First-principles data

perovskite modification of CdSnO3, relaxed to zero stress, Pnma symmetry, referred to the pseudocubic cell with a ≤ b ≤ c / PBEsol on r²SCAN+rVV10 geometries (remark: not checked against measurements) / site-averaged aa component of the Cd Born effective charge tensor: 2.55 e / average Born effective charge of Cd along the b axis: 2.55 e / mean cadmium Born dynamical charge along c: 2.49 e / site-averaged aa component of the Sn Born effective charge tensor: 4.26 e / average Born effective charge of Sn along the b axis: 4.26 e / mean tin Born dynamical charge along c: 4.25 e